According to r2SCAN+rVV10 on rev-vdW-DF2 geometries, an ordered monolayer of the sulfonic acid C18H38O3S (R-SO3H → RSO3* + ½ H2, R = octadecyl) on adsorbate-free Rh(111) surface (4.02 molecules per nm², 1 per cell) (remark: this kind of calculation missed its lab check; such changes were mostly too negative) has a work-function modification Δϕ due to the coating of -2.61 eV.